Simulation summary

HSE06 (partly with r²SCAN force constants) + T-matrix gives a Fe atom occupying a Si lattice site (FeSi) in 3C-SiC (charge +2, 2 unpaired electrons) (remark: not checked against measurements; the defect's scattering is probably a little low; a charged defect's resonance can depend on the cell's size; leaves out scattering by the defect's spin or reorientation; from a small supercell, whose images affect the defect strongly) a lowest resonance frequency of phonon scattering from scattering phase shifts, sharp and broad resonances alike of 6.6 THz.